Calculated properties

With r2SCAN+rVV10, we obtain for AlN in the flat-layer P6_3/mmc-type hexagonal structure (planarity imposed), 4.17% of cation sites occupied by Fe (σ = 0, single SQS configuration, Al<sub>46</sub>Fe<sub>2</sub>N<sub>48</sub>) an average AIM (Bader) charge of Al of 2.53 e, an average AIM (Bader) charge of Fe of 1.57 e and an average AIM (Bader) charge of N of -2.49 e.
With r2SCAN+rVV10, we obtain for rocksalt-structured Al<sub>0.75</sub>Sc<sub>0.25</sub>N with 8.33% of its cation sites taken by Zn and 8.33% by Ti (σ = 0, single SQS configuration, Al<sub>28</sub>Sc<sub>12</sub>Ti<sub>4</sub>Zn<sub>4</sub>N<sub>48</sub>) an average AIM (Bader) charge of Al of 2.53 e, an average AIM (Bader) charge of Sc of 1.89 e, an average AIM (Bader) charge of Zn of 1.15 e, an average AIM (Bader) charge of Ti of 2.09 e and an average AIM (Bader) charge of N of -2.22 e.
With r2SCAN+rVV10, we obtain for rock salt Al0.67Sc0.33N with Zn on 4.17% of the cation sites and Si on 4.17% of the cation sites (stress-free, one quasi-random Al28Sc16Si2Zn2N48 cell) an average AIM (Bader) charge of Al of 2.52 e, an average AIM (Bader) charge of Sc of 1.89 e, an average AIM (Bader) charge of Zn of 1.15 e, an average AIM (Bader) charge of Si of 3.07 e and an average AIM (Bader) charge of N of -2.28 e.
With r2SCAN+rVV10, we obtain for Al-doped polar orthorhombic ZrO<sub>2</sub> (Pca2₁) with Al on 12.5% of cation sites and charge-compensating vacancies on 3.12% of O sites (on a (111) polar-phase template at +2% epitaxial strain, in its own energetically favored orientation, one Zr<sub>28</sub>Al<sub>4</sub>O<sub>62</sub> quasirandom configuration) (remark: the best-oriented polar phase is strongly distorted) an average AIM (Bader) charge of Al of 2.59 e, an average AIM (Bader) charge of Zr of 2.68 e and an average AIM (Bader) charge of O of -1.38 e.
Calculations on Al,V co-doped antipolar orthorhombic Pbca HfO<sub>2</sub> with 9.38% Al and 9.38% V on the cation sites (σ = 0, single SQS configuration, Hf<sub>26</sub>Al<sub>3</sub>V<sub>3</sub>O<sub>64</sub>) with r2SCAN+rVV10 yield an average AIM (Bader) charge of Al of 2.60 e, an average AIM (Bader) charge of Hf of 2.73 e, an average AIM (Bader) charge of V of 2.32 e and an average AIM (Bader) charge of O of -1.34 e.
Calculations on AlN:Mg,Zr (8.33 and 8.33 cat%, respectively), layered hexagonal structure with the layers fixed flat (lattice-matched in plane to wurtzite (0001), biaxially strained by 0%, one SQS supercell (Al<sub>40</sub>Mg<sub>4</sub>Zr<sub>4</sub>N<sub>48</sub>)) with r2SCAN+rVV10 yield an average AIM (Bader) charge of Al of 2.52 e, an average AIM (Bader) charge of Mg of 1.70 e, an average AIM (Bader) charge of Zr of 2.29 e and an average AIM (Bader) charge of N of -2.43 e.
With r2SCAN+rVV10, we obtain for AlN:Mg,V (25 and 12.5 cat%, respectively), layered hexagonal structure with the layers fixed flat (σ = 0, single SQS configuration, Al<sub>30</sub>Mg<sub>12</sub>V<sub>6</sub>N<sub>48</sub>) an average AIM (Bader) charge of Al of 2.52 e, an average AIM (Bader) charge of V of 2.01 e, an average AIM (Bader) charge of Mg of 1.71 e and an average AIM (Bader) charge of N of -2.25 e.
With r2SCAN+rVV10, we obtain for rock salt Al0.75Sc0.25N with Si on 4.17% of the cation sites and C on 4.17% of the anion sites (stress-free, one quasi-random Al34Sc12Si2C2N46 cell) an average AIM (Bader) charge of Al of 2.53 e, an average AIM (Bader) charge of Sc of 1.88 e, an average AIM (Bader) charge of Si of 3.00 e, an average AIM (Bader) charge of N of -2.37 e and an average AIM (Bader) charge of C of -2.73 e.
Calculations on layered hexagonal (held flat) AlN with O on 6.25% of anion sites and compensating vacancies on 2.08% of cation sites (clamped to the wurtzite phase's (0001) plane at +1% biaxial strain, Al47N45O3 cell) with r2SCAN+rVV10 yield an average AIM (Bader) charge of Al of 2.53 e, an average AIM (Bader) charge of N of -2.53 e and an average AIM (Bader) charge of O of -1.76 e.
With r2SCAN+rVV10, we obtain for zinc blende AlN co-doped with 4.17% Li and 8.33% Si on the cation sites (σ = 0, single SQS configuration, Al<sub>42</sub>Si<sub>4</sub>Li<sub>2</sub>N<sub>48</sub>) an average AIM (Bader) charge of Al of 2.49 e, an average AIM (Bader) charge of Li of 0.87 e, an average AIM (Bader) charge of Si of 3.14 e and an average AIM (Bader) charge of N of -2.48 e.
Calculations on layered hexagonal (held flat) Al0.75Sc0.25N with C on 4.17% of the anion sites and O on 4.17% of the anion sites (σ = 0, single SQS configuration, Al<sub>36</sub>Sc<sub>12</sub>C<sub>2</sub>N<sub>44</sub>O<sub>2</sub>) with r2SCAN+rVV10 yield an average AIM (Bader) charge of Al of 2.51 e, an average AIM (Bader) charge of Sc of 1.88 e, an average AIM (Bader) charge of N of -2.37 e, an average AIM (Bader) charge of O of -1.61 e and an average AIM (Bader) charge of C of -2.68 e.
With r2SCAN+rVV10, we obtain for layered hexagonal (held flat) AlN with Ga on 4.17% of the cation sites and Y on 4.17% of the cation sites (stress-free, one quasi-random Al44Ga2Y2N48 cell) an average AIM (Bader) charge of Al of 2.52 e, an average AIM (Bader) charge of Ga of 1.71 e, an average AIM (Bader) charge of Y of 1.96 e and an average AIM (Bader) charge of N of -2.47 e.